Calculated properties

hexagonal Ag₃As (space group #194) by PBEsol => volume 18.2 Å³ per atom
AlB3N3As (space group Pmm2) by LDA => hole mass (harmonic mean over directions) 0.409 m_e
orthorhombic MnNi₂Zn (space group #47), [010], [100] shear strain component = +4.5% by WC => density of states within about 0.2 eV of the Fermi level 0.448 states/eV per atom, mean Fermi velocity 4.442 10⁵ m/s, spin polarisation near the Fermi level 4.47 %, largest spin moment on one atom 3.329 μB
tetragonal SrAl₂ZrO₆ (space group #123), external pressure of 2 GPa by PBEsol => volume 9.9 Å³ per atom
L11 CoPt, (112̄0)-layered antiferromagnetic order by PBE (remark: doubtful: it includes the strain energy of another functional's geometry) => energy relative to the ferromagnetic start 275.9 meV per Co atom
L11 PtCu by PBEsol => formation energy -0.15 eV per atom
rhombohedral ordered MgS₀.₅Se₀.₅ (space group #166) by PET-MAD-S 1.6 (machine-learned potential) => lowest optical phonon at the zone centre (negative if imaginary) 139.9 cm⁻¹
NbWReS₆, two-dimensional structure, +3.6% equibiaxial in-plane strain by r2SCAN => hole mass (harmonic mean over directions) 1.864 m_e, energy relative to the unstrained cell 38.90 meV/atom, mean in-plane stress, positive in tension 5.563 N/m
tetragonal InGa₂Al₂As₅ (space group #119), (001) biaxial strain, ε = +2% by PBE+D3(BJ) => hole mass (harmonic mean over directions) 0.099 m_e, energy relative to the unstrained cell 5.638 meV/atom, mean in-plane stress, positive in tension 1.859 GPa
SnGeSb2Te5 (space group Cm), -1% uniaxial strain along [001] by PET-OMat-S (machine-learned potential) => volume 33.4 Å³ per atom
cubic ScPdSn (space group #216) by MACE-MPA-0 (machine-learned potential) => bulk modulus 77 GPa
tetragonal AlGaB₂As₄ (space group #111) by LDA => volume 17.5 Å³ per atom
orthorhombic Na₄Au₂CSe (space group #38) by revTPSS (remark: doubtful) => density of states within about 0.2 eV of the Fermi level 0.043 states/eV per atom
W3MoS7Te, sheet by PW91 (remark: doubtful) => hole mass (harmonic mean over directions) 3.103 m_e
trigonal In₄AlBN₆ (space group #156), external pressure of 16 GPa by CHGNet 0.3.0 (machine-learned potential) => volume 12.3 Å³ per atom
orthorhombic TiSi (space group #65), external pressure of 2.5 GPa by PET-OMat-S (machine-learned potential) (remark: without LO-TO splitting) => highest zone-center phonon frequency 377 cm⁻¹